Task: estimate the SOGGA result for RaPdBr6 (R-3m) (remark: without LO-TO splitting).
Answer: highest optical phonon frequency at Γ 239 cm^-1